Calculated properties

* TaPtS2Se2 (Cm), freestanding sheet, 4-layer slab: rev-vdW-DF2 (remark: doubtful) WF 4.9 eV